{"formula": "orthorhombic La4Ag6CuNi", "sg": "Fmm2, No. 42", "xc": "r²SCAN", "mean distance from Ni to its 3 nearest neighbours [Å]": 2.640}